Simulation summary

c-elemental silicon, gallium-selenium pair (Ga_Si–Se_Si), charge +1, atom: Se with 3 Si at 2.46 to 2.47 Å and 1 Ga at 2.65 Å, part of the defect
functional: r²SCAN ΔSCF
remark: such values missed their lab check, which had only other elements; one k-point can split like atoms by about 0.3 eV; less sure, as charge may have moved towards the hole
Se 3d core-level binding energy shift relative to substitutional Se on the Si site in charge state 0: 0.80 eV
final-state screening term in ΔE_B(Se 3d) relative to Se_Si(q = 0): 0.19 eV

polar orthorhombic (Pca21) ZrO2 with Ti on 6.25% of the cation sites, (001) film at +1% biaxial strain, one quasi-random Zr30Ti2O64 cell, uniform polarization reversal through the tetragonal structure
functional: HSE06 on r²SCAN+rVV10 geometries
remark: not checked against measurements; the tetragonal structure is distorted
energy barrier for polarization reversal: 18.6 meV per formula unit

amorphous 3:1:2 indium-gallium-zinc oxide, Zn atom (bonded to 4 O at 1.91 to 1.98 Å), pristine, quenched model 7
functional: HSE06 on r²SCAN geometries
remark: such values missed their lab check; a learned potential made the glass
QCC C_Q for Zn-67: 14.4 MHz

gas-phase negative ion formation via e⁻ + IrO₂Br₂ → IrOBr₂ + O⁻
functional: r²SCAN-D4//ωB97X-D3(BJ)
remark: not checked against measurements
thermodynamic energy threshold E_thr at 0 K: 2.24 eV

hexagonal La2O3 [P-3m1], vanadium (V, which isn't a vacancy) on La's site, in its lowest form at each charge
functional: HSE06
remark: not checked against measurements
formation energy change ΔE_form at the VBM for defect charge +2 and a -1.5% hydrostatic change in cell volume: 63 meV
formation energy change ΔE_form at the VBM for defect charge +2 and a +1.5% hydrostatic change in cell volume: -83 meV
change in defect formation energy at -2% biaxial strain in the (001) plane for charge state +2, with the Fermi level at the VBM: -321 meV
change in defect formation energy at +2% biaxial strain in the (001) plane for charge state +2, with the Fermi level at the VBM: 338 meV
change in defect formation energy at -1% strain under uniaxial stress along [100] for charge state +2, most favorable orientation, Fermi level at the VBM: 37 meV
change in defect formation energy at +1% strain under uniaxial stress along [100] for charge state +2, most favorable orientation, Fermi level at the VBM: 51 meV

ordered Hf₀.₅Zr₀.₅O₂ [Pc, monoclinic], oxygen divacancy (Vac_O–Vac_O), polar orthorhombic phase, Hf and Zr in alternate (001) planes, charge -1, spin 1/2, on the O site with 2 Hf and 2 Zr at a mean 2.19 Å and the O site with 2 Hf and 2 Zr at a mean 2.19 Å, about C1 symmetry, nucleus: Zr with 6 O at 2.09 to 2.33 Å, 3.44 Å from the atom with the most spin
functional: DD-PBE0 on HSE06 geometries
remark: hardly checked against measurements for such a metal; this charge is never the stable one; the orbital term is left out, and may be large; the isotropic part lacks core polarization
axial hyperfine parameter b of ⁹¹Zr (defined by A∥ = a + 2b): 1.83 MHz

rutile TiO2 with 2 Al for Ti and 1 Mo for Ti in 8 formula units, lowest arrangement found, stress-free, space group Imm2, the ideal rutile cell's axes a ≤ b
functional: LDA
remark: not checked against measurements; undoped rutile TiO2 comes out much too soft; includes local shifts around the defects
average polar shift of Ti in the a direction: 0.012 Å
avg. Ti polar shift ∥ b: 0.012 Å
mean Ti polar displacement ⟨u_c⟩: 0.000 Å

0.25 ML O(hcp)/Ru(0001)-(2×2), surface Ru atom (bonded to O and 9 Ru, and to Ga of the adsorbate; 1.1 Å below the adsorbate-free surface's top heavy atom; one of 3 alike) beside reacted GaEt3 (split into C4H10Ga (on Ru) and C2H5 (on Ru)), coverage = 0.99/nm2
functional: RPBE ΔSCF on r²SCAN+rVV10 geometries
remark: its lab check passed, but had no case like this; other products may be lower
Ru 3d5/2 core-electron binding energy (CEBE) from E_F on a scale anchored to one measured line: 280.04 eV
binding energy offset of the ruthenium 3d5/2 photoemission peak from the substrate's own peak: 0.04 eV

O interstitial in amorphous Ga₂O₃, at a site where it relaxes in charge state 0 to a peroxide ion, with O–Ga bonds of 1.86 and 2.16 Å on one O and 1.90 and 2.16 Å on the other
functional: r2SCAN
remark: a learned potential made the glass; not checked against measurements, and a related check on crystals missed; a single hole may be bound too weakly; one site in one model
defect correlation energy U_eff: -0.93 eV

amorphous In-Ga-Zn oxide (In:Ga:Zn = 1:1:2), O atom (bonded to 1 In, 1 Ga and 2 Zn at 1.83 to 2.22 Å), defect-free, quenched sample 5
functional: LAK on r²SCAN geometries
remark: such values missed their lab check; a learned potential made the glass
C_Q (e²qQ/h) of ¹⁷O: -2.80 MHz

polar orthorhombic (Pca21) Hf0.5Zr0.5O2 with Gd on 12.5% of the cation sites and compensating vacancies on 3.12% of the O sites, (111) film at 0% biaxial strain, one quasi-random Hf14Zr14Gd4O62 cell
functional: LDA
remark: not checked against measurements
lattice parameter a: 5.201 Å
unit-cell dimension along the b axis: 5.050 Å
c: 5.096 Å

CH₂CCHC on the (111) surface of iridium precovered with 3.9 oxygen atoms per nm², supercell area of 1.03 nm²
functional: rev-vdW-DF2
remark: this method missed its lab check on clean surfaces
ΔE_form (ref. CH₄(g) and H₂(g)): 4.11 eV
ΔΔE_ads vs. clean surface (positive = weaker binding): 0.55 eV

InGaZnO₄ quenched into the amorphous state at 270 K ps⁻¹, Zn atom (bonded to 4 O; to 5 O without the defect; 3.92 Å from the defect) at an O vacancy holding one H (charge -1; as H on metal; the missing O was bonded to 1 In, 1 Ga and 2 Zn; nearest metals Ga at 1.9 Å, In at 2.2 Å, Zn at 2.2 Å, Zn at 2.7 Å and Zn at 3.6 Å)
functional: LAK on r²SCAN geometries
remark: such values missed their lab check; a learned potential made the glass; it may ionize in a larger cell; metals trap two of the electrons, and in HSE06 such forms are almost never as stable as charge +1
QCC C_Q for Zn-67: 28.3 MHz

reaction Al(CH3CH(CH2)CH3)3I* + Cu* → Al(CH3CH(CH2)CH3)2I* + Cu(CH3CH(CH2)CH3)* on Al-terminated θ-CuAl2(001)
functional: harmonic transition-state theory on r²SCAN+rVV10//rev-vdW-DF2
remark: the same calculation in rev-vdW-DF2 missed its lab check on barriers; the saddle is only one stage's, and another may be higher; DFT didn't follow the whole path; the saddle is mainly another motion than the bond's breaking
300 °C reverse rate constant per site at unit coverages, log10(k/s⁻¹): 3.7

gaseous Ru(O2CH)3⁻, singlet, anion of: tris(formato)ruthenium
functional: ωB97X-D3(BJ)
Ru–O distance (center to ligand): 2.165 Å
O-Ru-O bond angle (min.): 61 °
maximum bond angle θ(O-Ru-O): 164 °

cassiterite (tin(IV) oxide), aluminum incorporated on the tin sublattice (Al_Sn), charge 0, spin 1/2, about C2v symmetry, nucleus: Sn with 6 O at 2.06 to 2.09 Å, 4.86 Å from the atom with the most spin, mean of 4 alike
functional: HSE06
net spin within the atom's Voronoi cell: 0.000 electrons

formation of [Cu(C₆H₅N₃)(H₂O)₅]²⁺ from [Cu(H₂O)₆]²⁺ and C₆H₅N₃ in aqueous solution with release of H₂O, ligand, in any protonation state: benzotriazole
functional: PBE0-D3(BJ)/SMD//B3LYP-D4 with no outer waters
remark: the same calculation in ωB97M-V/SMD missed its lab check; the method's mean absolute error on like measurements is 8.8 log units; a structure keeps a stray imaginary mode
binding constant expressed as log10 K at 25 °C: 3.3

interstitial H near the interface of Si3N4 on the polar faces of Al0.25Ga0.75N, 1.2 Å into the Al0.25Ga0.75N from interface 1, the metal face, (0001), of Al0.25Ga0.75N against Si3N4, bonded to 1 N at charge +1, bonded to 2 Al + 1 Ga at charge -1, Fermi level at the VBM of Al0.25Ga0.75N, against H2 molecules
functional: HISS
remark: one site in one model; not checked against measurements
defect formation energy in charge state +1: -1.46 eV

the gas-phase ligand exchange PtF6 + Al(CH3)3 → Pt(CH3)F5 + Al(CH3)2F
functional: PW6B95-D3(BJ)//ωB97X-D3(BJ)
remark: not checked against measurements; a species has a lower, rearranged form; strong spin-orbit coupling is left out; a species is a high-lying triplet, not what would really form
enthalpy change from reactants to products at 298 K: -307.1 kJ mol⁻¹

lone Cl ad-atom on Ta(110)
functional: r²SCAN+rVV10
remark: this method missed its lab check on barriers
hopping barrier along the easiest diffusion direction: 0.390 eV

dissociation of CoOCl₂ into CoOCl and Cl in the gas phase
functional: r²SCAN-D4//ωB97X-D3(BJ)
remark: not checked against measurements; the double hybrid and the other functionals disagree
bond dissociation energy (BDE) at 0 K: 2.43 eV

monoclinic ZrO2 [P21/c], N on O's site next to Si on Zr's site, charge +3, on the O site with 3 Zr at 2.05 to 2.16 Å
functional: r2SCAN
average Bader charge of 2 O atoms 3.4 Å from the defect center: -1.32 e
QTAIM charge of a single Zr atom 3.5 Å away from the defect centre: 2.64 e
QTAIM charge of a single O atom 3.5 Å away from the defect centre: -1.37 e
QTAIM charge of a single O atom 4.2 Å away from the defect centre: -1.30 e
QTAIM charge of a single O atom 5.4 Å away from the defect centre: -1.33 e

amorphous 1:1:4 indium-gallium-zinc oxide, 10 O atoms (those within 4 Å of the defect) at an O vacancy (charge +2; the missing O was bonded to 1 In, 1 Ga and 1 Zn; nearest metals In at 2.2 Å, Zn at 2.3 Å, Ga at 2.8 Å, Zn at 3.1 Å and Zn at 3.4 Å)
functional: r2SCAN
remark: not checked against measurements; a learned potential made the glass; without the cell's charged background, about 0.2 eV higher per unit of positive charge
initial-state contribution to the mean oxygen 1s binding-energy shift from the same atoms in the absence of the defect: 0.21 eV

gas-phase ion-pair formation e⁻ + MnMe(CO)4 → MnMe(CO)3⁻ + CO⁺ + e⁻
functional: B2GP-PLYP-D3(BJ)//ωB97X-D3(BJ)
remark: not checked against measurements; the double hybrid and the other functionals disagree; spin-contaminated
thermodynamic energy threshold E_thr at 0 K: 15.03 eV

one H atom captured in an O vacancy in a-InGaZnO_x (In:Ga:Zn = 1:3:2)
functional: DD-PBE0
remark: a learned potential made the glass; not checked against measurements
spread (1σ) over sites in the reaction energy per H of H₂ gas filling the vacancy, with charge 0 empty and +1 filled and the Fermi energy at the CBM: 0.51 eV
spread (1σ) over sites in the reaction energy per H of H₂ gas filling the vacancy, with charge +2 empty and +1 filled and the Fermi energy at the CBM: 0.60 eV

Sr₅Ti₄O₁₃ in the Ruddlesden-Popper structure, (001) film clamped to the lattice of SrMoO3, space group Cmc21, the ideal Ruddlesden-Popper cell's axes a ≤ b
functional: LDA
remark: not checked against measurements
average polar shift of Ti in the a direction: 0.073 Å
avg. Ti polar shift ∥ b: 0.073 Å
mean Ti polar displacement ⟨u_c⟩: 0.000 Å

CHOH(ads) → HCO(ads) + H(ads) on Ni-terminated δ-Ni₂Si(100) (axes b < a < c)
functional: rev-vdW-DF2
remark: not checked against measurements
energy change of the surface reaction, each species adsorbed on its own: -0.46 eV

step in which adsorbed NH₃ and adsorbed O react to give adsorbed NH₂ and adsorbed OH on Al/Ir-terminated IrAl(110)
functional: harmonic transition-state theory on r²SCAN+rVV10//rev-vdW-DF2
remark: the same calculation in rev-vdW-DF2 missed its lab check on barriers; the saddle has no imaginary mode on a rigid slab
log10 of the forward rate coefficient in s⁻¹ per surface site at 200 °C, for unit coverages of the reactants: 2.5
log10 of the forward rate coefficient in s⁻¹ per surface site at 300 °C, for unit coverages of the reactants: 4.1
log10 of the forward rate coefficient in s⁻¹ per surface site at 400 °C, for unit coverages of the reactants: 5.3
300 °C reverse rate constant per site at unit coverages, log10(k/s⁻¹): 6.3

isolated Ru⁰–Lu⁰ atom pair, energies in the center-of-mass system, classical scattering by the repulsive branch of the lowest state identified
functional: scalar-relativistic r²SCAN
remark: not checked against measurements
diffusion cross-section Q⁽¹⁾ at E = 100 eV: 4.57 Å²
diffusion cross-section Q⁽¹⁾ at E = 300 eV: 3.12 Å²
diffusion cross-section Q⁽¹⁾ at E = 1000 eV: 1.87 Å²
diffusion cross-section Q⁽¹⁾ at E = 3000 eV: 1.06 Å²

Ga₀.₇₅Sc₀.₂₅N (wurtzite), B content 2.08% of cation sites, zero external stress, random alloy modelled by one Ga₃₅Sc₁₂BN₄₈ SQS
functional: HSE06 on r²SCAN+rVV10 geometries
remark: this method missed its lab check
computed energy band gap (counting any defect levels): 3.68 eV

polar o-ZrO₂ co-doped on the cation sublattice with Sc (3.12%) and Ta (3.12%), no applied stress, one quasirandom Zr₃₀ScTaO₆₄ supercell, single-domain homogeneous reversal by way of the T phase (P4_2/nmc)
functional: r²SCAN+rVV10
remark: this method missed its lab check; real films switch at far lower fields
E_c,int from the path's maximum slope, forward direction: 10.8 MV/cm
E_c,int from the path's maximum slope, backward direction: 11.1 MV/cm

4-layer hexagonal (4H) form of NdScO₃, at equilibrium lattice parameters
functional: r²SCAN+rVV10
remark: not checked against measurements; the 4H hexagonal cell's phonons weren't tested
relative energy (perovskite = 0): 672.2 meV per formula unit